When a Ga atom (bonded to 5 O at 1.85 to 2.13 Å) in amorphous In-Ga-Zn oxide (In:Ga:Zn = 1:2:1) (defect-free, quenched sample 4) is calculated with HSE06 on r2SCAN geometries (remark: such values missed their lab check; a learned potential made the glass), the ⁷¹Ga quadrupolar coupling constant C_Q is 22.1 MHz. We ran LDA on r2SCAN+rVV10 geometries on a vacancy of O at the 180° domain wall on (010) in polar orthorhombic (Pca21) Hf0.5Zr0.5O2 (with the tetragonal pattern kept and the polar layers in register, cations ordered in planes that alternate along c, charge +2, defect at (0.25, 0.75, 0.25) of the non-polar parent's cell, 3-fold O site, one defect per 53 Å² of wall) (remark: not checked against measurements; the wall slides freely from some places; the wall is held partway through a step, so it depends on the defects' spacing; uncorrected for its images' field, which can attract the wall) and found that its E_bind (defect–wall, positive when attractive) is 0.619 eV. We ran r2SCAN+rVV10 on the reaction CoI2* → Co vacancy + CoI2(g) at a top Co atom (originally bonded to 5 Cl) on CoCl2(10-14) (1.49 nm² cell) (remark: not checked against measurements) and found that its E_des of the etch product is 2.73 eV. When a Si vacancy near the interface of HfO2/SiO2 on Si0.75Ge0.25(001) strained to Si (7.3 Å into the Si0.75Ge0.25 from interface 1, the upper (001) face of Si0.75Ge0.25 against SiO2, at a site bonded to 2 Ge + 2 Si) is calculated with r2SCAN (remark: one site in one model; not converged with the cell's size; the same calculation in HSE06 missed its lab check), the defect effective U parameter centered on charge state -1 is 0.34 eV. When gaseous As(SH)2⁺ (singlet, cation of: bis(sulfanyl)arsenic) is calculated with ωB97X-D3(BJ), the As–S interatomic distance (central atom to ligand) is 2.120 Å and the angle subtended at As by two S atoms is 97 deg. We ran r2SCAN+rVV10 on HBr on C(100)-(2×1):H with one H per dimer carbon (molecular adsorption, coverage 0.99 nm⁻²) and found that its nearest nonbonded approach of adsorbate H to surface H is 2.18 Å and its largest Δd(Br-H) on adsorption is 0.005 Å. When the gas-phase reaction B(OH)2 → B(OH) + OH is calculated with CCSD(T)//PBE0-D3(BJ) (remark: not checked against measurements), the ΔH_diss(298 K) of the bond is 401.9 kJ mol⁻¹. We ran r2SCAN+rVV10 on tetragonal (P42/nmc) ZrO2:Mn with Mn at a cation-site fraction of 3.12% and compensating V_O at an O-site fraction of 1.56% (stress-free, Zr31MnO63 SQS supercell, one configuration) and found that its density ρ is 6.025 g cm⁻³ and its effective frequency of the polar phonons is 211 cm⁻¹. We ran ωB97M-V//ωB97X-D3(BJ) on gaseous SnH3(OiPr) (name: trihydrido(isopropoxo)tin) (remark: not checked against measurements) and found that its vertical ionisation energy (VIE) is 9.51 eV, its AIE is 8.87 eV, its electron affinity (adiabatic) is 0.01 eV and its vertical electron detachment energy of the anion is 1.65 eV. We ran DD-PBE0 on HSE06 geometries on C_i in zinc blende SiGe in F-43m, cubic (an ordered alloy, charge -1, spin 1/2, about Cs symmetry, nucleus: Si with 1 C at 1.78 Å and 3 Ge at 2.37 to 2.49 Å, 3.07 Å from the atom with the most spin) (remark: the isotropic part lacks core polarization) and found that its ²⁹Si isotropic hf coupling (A_xx + A_yy + A_zz)/3 is -70.5 MHz and its anisotropic ²⁹Si hyperfine constant b (A∥ = a + 2b) is -1.10 MHz. We ran PBEsol ΔSCF on r2SCAN+rVV10 geometries on a Cl atom (bonded to Si of the surface; Cl-surface Si 2.18 Å) of reacted GeCl4 (split into Cl3Ge (on Ni and Si) and Cl (on Si)) on NiSi(010) (clean surface, Pnma indexing, b = shortest axis) (coverage = 0.89/nm2) (remark: not checked against measurements; the thin slab distorts; the surface is metastable, as it has a lower form; other products may be lower) and found that its Cl 2p3/2 core-electron binding energy shift (ΔCEBE) relative to Cl bound to Ge in an isolated GeCl4 molecule once the adsorbate-free substrate's work function is added is -2.72 eV. We ran LC-ωPBE-D3(BJ)/SMD//B3LYP-D4 on the aqueous cleavage of the B-O bond of [B(OH)F2-OSiH3]⁻ (a cluster model of borosilicate glass) by HF (dissociative mechanism, 3 additional explicit waters, etchant concentration 1 mol/L) (remark: this method missed its lab check; no saddle was found, so a constrained structure stands in for it) and found that its G(TS2) − ΣG(isolated reactants) for the B–F bond-forming step at 25 °C is 79.7 kJ mol⁻¹.